Simulation summary

ordered Zr0.5Ti0.5PdSi (I-4); PET-OMat-S (machine-learned potential); E_f: -0.3 eV atom⁻¹